DFT results

compound	symmetry	case	theory	remark	result
monoclinic Zn3Mo2O9	P21/m	Ag replacing Mo (site 2 of 2), on 1 of 4 sublattice sites	DFT-PBEsol	doubtful: the moment doesn't fit the electron count, so bands are partly filled on this k-mesh	total spin moment ms of the cell 0.883 μB; largest atomic spin magnetic moment 0.221 μB
rhombohedral InAl2N3	R3	neutral N vacancy (site 4 of 4), 24-atom supercell	r²SCAN+D4	doubtful: the moment doesn't fit the electron count, so bands are partly filled on this k-mesh	total spin moment ms of the cell 0.886 μB; largest atomic spin magnetic moment 0.063 μB
tetragonal SrCu2O2	I41/amd	Ir replacing Sr, 25% Ir-doped	DFT-PBEsol	doubtful: it relaxed to a cell whose proportions differ from the given one's by over 8%	total spin moment ms of the cell 3 μB; largest atomic spin magnetic moment 1.089 μB
wurtz-stannite MgCu2SiS4	-	Cr replacing Si, on 1 of 4 sublattice sites	mBJ	-	total spin moment ms of the cell 2 μB; largest atomic spin magnetic moment 1.727 μB
monoclinic SiO2 (silica)	C2/m	P replacing Si (site 1 of 3), on 1 of 12 sublattice sites	DFT (r2SCAN)	-	total spin moment ms of the cell 1 μB; largest atomic spin magnetic moment 0.128 μB
tetragonal NaMg2InSe4	I-42m	Pb replacing In, on 1 of 5 sublattice sites	r²SCAN+rVV10	-	total spin moment ms of the cell 1 μB; largest atomic spin magnetic moment 0.144 μB
xifengite (Fe5Si3)	-	-	hybrid DFT (HSE06)	doubtful	total spin moment ms of the cell 42.36 μB
hexagonal La4MnOS6	P63mc	F replacing O, on 1 of 4 sublattice sites	BEEF-vdW	not the ground state	total spin moment ms of the cell 19 μB; largest atomic spin magnetic moment 4.183 μB
CoAg3C6N6	P-31m	neutral N-on-C antisite, 32-atom cell	DFT (r2SCAN)	-	total spin moment ms of the cell 1 μB; largest atomic spin magnetic moment 0.666 μB
pyrite-type SiN2	-	Ru replacing Si, 25% Ru-doped	DFT (r2SCAN)	doubtful: the moment doesn't fit the electron count, so bands are partly filled on this k-mesh	total spin moment ms of the cell 1.863 μB; largest atomic spin magnetic moment 1.189 μB
TlTaF6	Fm-3m	Hf substituting for Ta, 1 in 4	DFT-PBEsol	doubtful	total spin moment ms of the cell 1 μB; largest atomic spin magnetic moment 0.118 μB
CrSiTe3	R-3	B substituting for Si, 1 in 6	rev-vdW-DF2	doubtful: the moment doesn't fit the electron count, so bands are partly filled on this k-mesh	total spin moment ms of the cell 17.88 μB; largest atomic spin magnetic moment 3.019 μB
tetragonal RbLaSiC4N8	I-4	neutral N vacancy (3-fold site), 30-atom supercell	DFT-PBEsol	-	total spin moment ms of the cell 1 μB; largest atomic spin magnetic moment 0.158 μB
YScN2	Pmmm	neutral Sc vacancy (site 2 of 2), 24-atom cell	DFT-PBEsol	doubtful	total spin moment ms of the cell 0.240 μB; largest atomic spin magnetic moment 0.033 μB
hexagonal Mg14MnGa	P-6m2	neutral Ga on the Mg site (next to 1 Ga, 10 Mg and 1 Mn), 48-atom supercell	DFT (r2SCAN)	doubtful	total spin moment ms of the cell 11.67 μB
Al2TeSe	P3m1	Zn substituting for Al (site 2 of 4), 1 in 16	r²SCAN+D3(BJ)	doubtful: the moment doesn't fit the electron count, so bands are partly filled on this k-mesh	total spin moment ms of the cell 0.556 μB; largest atomic spin magnetic moment 0.031 μB
TaO2F	Ima2	Mo substituting for Ta, 1 in 8	LDA+U	doubtful: the moment doesn't fit the electron count, so bands are partly filled on this k-mesh	total spin moment ms of the cell 0.708 μB; largest atomic spin magnetic moment 0.384 μB
rhombohedral Tl2MnGeCl6	R-3	neutral Ge on the Tl site, 30-atom supercell	DFT-PBEsol	not the ground state	total spin moment ms of the cell 16 μB; largest atomic spin magnetic moment 4.354 μB
zinc-blende ZnTe	-	Co replacing Zn, on 1 of 27 sublattice sites	hybrid DFT (HSE06)	-	total spin moment ms of the cell 3 μB; largest atomic spin magnetic moment 2.479 μB
SrB2MnO6	R-3	neutral B-on-Mn antisite, 40-atom cell	DFT (r2SCAN)	-	total spin moment ms of the cell 8 μB; largest atomic spin magnetic moment 2.609 μB
spinel CdIn2O4	Fd-3m	Mg substituting for In, 6.25% Mg	HLE17	-	total spin moment ms of the cell 1 μB; largest atomic spin magnetic moment 0.091 μB
tetragonal AlHfNbO6	P42nm	N replacing O (site 1 of 3), 4.17% N-doped	DFT-PBEsol	-	total spin moment ms of the cell 1 μB; largest atomic spin magnetic moment 0.609 μB
rhombohedral Ga3Al4P6As	R3m	neutral Ga vacancy (next to 3 As and 1 P), 56-atom supercell	vdW-DF-C09	doubtful: the moment doesn't fit the electron count, so bands are partly filled on this k-mesh	total spin moment ms of the cell 1.147 μB; largest atomic spin magnetic moment 0.437 μB
rhombohedral La3YO6	R-3	N replacing O (site 1 of 2), on 1 of 24 sublattice sites	DFT (r2SCAN)	-	total spin moment ms of the cell 1 μB; largest atomic spin magnetic moment 0.751 μB
2H-molybdenum disulfide	P63/mmc	Er replacing Mo, on 1 of 8 sublattice sites	r²SCAN+D3(BJ)	doubtful: the cell isn't fully relaxed	total spin moment ms of the cell 5.812 μB; largest atomic spin magnetic moment 3.058 μB
c-boron nitride	-	Mn replacing B, on 1 of 27 sublattice sites	DFT-PBEsol	-	total spin moment ms of the cell 4 μB
Li2MgCoF6	R3	neutral F vacancy (site 1 of 2), 40-atom cell	DD-r²SCANH	-	total spin moment ms of the cell 11 μB; largest atomic spin magnetic moment 2.787 μB
monoclinic CsLiCd3O4	Cm	neutral Cd vacancy (site 1 of 3), 27-atom supercell	HISS	-	total spin moment ms of the cell 2 μB; largest atomic spin magnetic moment 0.868 μB
cubic MnGa12	Im-3	Co replacing Mn, on 1 of 4 sublattice sites	DFT (r2SCAN)	doubtful: two programs disagree under PBEsol	total spin moment ms of the cell 7.028 μB; largest atomic spin magnetic moment 3.350 μB
Be4CoAl	F-43m	Ni substituting for Co, 1 in 8	DFT (r2SCAN)	-	total spin moment ms of the cell 0.998 μB; largest atomic spin magnetic moment 0.162 μB
15R-SiC	R3m	Zn substituting for Si (site 3 of 5), 1 in 35	MS1	-	total spin moment ms of the cell 2.001 μB; largest atomic spin magnetic moment 0.248 μB
SrO4Cl2	-	neutral Sr vacancy in a sheet, 28-atom supercell	DFT-PBEsol	-	total spin moment ms of the cell 2 μB; largest atomic spin magnetic moment 0.069 μB